DFT results

Formula  Symmetry  Theory  Volumetric mass density [g/cm^3]  ⟨dNN⟩ [angstrom]  Cell length a [angstrom]  Lattice constant c [angstrom]  Average As-site bond length (4 nearest neighbors) [angstrom]
Al2NAs  P3m1, #156  PBE  3.634  2.063  3.552  5.976  2.380